Calculated properties

We ran vdW-DF3-opt2 on a (010)-oriented surface of Ga2InN2As (Imm2) (3.6 Å film) and found that its electronic density of states near the Fermi level (within about 0.2 eV) is 0.108 states/eV per atom. We ran rev-vdW-DF2 on MgSr8 (I4/mmm) and found that its electronic density of states near the Fermi level (within about 0.4 eV) is 1.264 states/eV per atom.